Calculated properties

1. Fe-Co-Ni compound Fe2CoNi (Pmmm), ε = +1% along [010], all other strain components zero: LDA magnetic moment 1.17 μB/atom
2. LiCd5O3F5 (R3m), (0001) in-plane biaxial strain of +1%, no out-of-plane cell relaxation: PBEsol theoretical band gap 0.82 eV